First-principles data

formula, space group, method, remark, enthalpy of formation [eV per atom], measured
SnSrTeO₆, P312, DFT (r2SCAN), -, -2.01, -
SrAl2, P6/mmm, DFT-LDA, -, -0.23, -
palladium silver fluoride (PdAgF₄), C2/m, hybrid DFT (HSE06), -, -1.25, -
RbSO₄F, P-1, SevenNet-l3i5 (machine-learned potential), -, -1.33, -
Co-Cu-Ti compound CoCu₄Ti₇, Cmm2, MACE-MPA-0 (machine-learned potential), -, 0.01, -
magnesium gallium tin oxide (MgGa₂SnO₆), P-3m1, DFT-LDA, doubtful: it relaxed to a cell whose proportions differ from the given one's by over 8%, -2.29, -
Fe-Mn-In compound FeMn₄In₅, P4/mmm, DFT (PBEsol), -, 0.25, -
AlInPAs, Pmm2, DFT-LDA, doubtful: it includes the strain energy of another functional's geometry, -0.35, -
Ag3GeF7, R3m, DFT (PBEsol), -, -1.51, -
Mn₄Mg₂Se₄TeS, Cm, PET-OMat-S (machine-learned potential), -, -0.64, -
titanium iridium germanide (TiIr₂Ge), Fm-3m, DFT-LDA, doubtful: it includes the strain energy of another functional's geometry, -0.40, -
Mg3RuPd2InGa2, Amm2, DFT (PBEsol), -, -0.43, -
SbIn₃Se₆, P2₁/m, SevenNet-l3i5+D3(BJ) (machine-learned potential), -, -0.44, -
Sc₄SeS₄, C2/m, DFT (PBEsol), -, -1.95, -
Ni-Cu-In compound NiCu₆In, P-6m2, RPA@r2SCAN, -, 0.01, -
magnesium titanium selenide (Mg₆TiSe₈), Fm-3m, TM, -, -1.25, -
Au₃GeS₄, Pmn2₁, DFT (PBEsol), -, -0.03, -
La3SnN2, I4/mmm, WC, doubtful: it includes the strain energy of another functional's geometry, -1.26, -
nickel gallium oxide (NiGaO₃), P6₃/mmc, SCAN, doubtful: it includes the strain energy of another functional's geometry, -1.53, -
YbMnIn5, P4/mmm, DFT (PBEsol), -, -0.20, -
LuScSe2, P-3m1, rMS-RPBEl, -, -1.55, -
As3Se3O, P63/m, OFR2, doubtful: it includes the strain energy of another functional's geometry, -0.20, -
Cs2Na2HgSb2, R-3m, DFT (r2SCAN), -, -0.47, -
rocksalt yttrium(III) nitride, Fm-3m, hybrid DFT (HSE06), -, -1.84, "formation enthalpy = -71.5 kcal/mol (fcc, 298 K)"
iridium germanide (Ir₃Ge), Pm-3m, RPA@PBEsol, doubtful: it includes the strain energy of another functional's geometry, 0.05, -
Mn-Fe-Pt compound Mn₃FePt₂, P4/mmm, DFT (PBEsol), -, -0.10, -
PbSn4Te5, C2/m, DFT (PBEsol), -, -0.31, -
PtNi2Al3, P4/mmm, DFT (r2SCAN), -, -0.79, -
Au-Cu-Ga compound Au₄CuGa, Cmmm, hybrid DFT (HSE06), doubtful: it relaxed to a cell whose proportions differ from the given one's by over 8%, -0.12, -
Ta-Ir-Ru-Al compound Ta₂Ir₅RuAl₄, I4/mmm, hybrid DFT (HSE06), -, -1.03, -
magnesium cadmium zinc telluride (MgCd₅ZnTe₇), R3m, DFT-LDA, doubtful: it includes the strain energy of another functional's geometry, -0.33, -
hafnium titanium chromium nitride (Hf₂Ti₂Cr₃N₇), R3m, MACE-MPA-0 (machine-learned potential), -, -1.18, -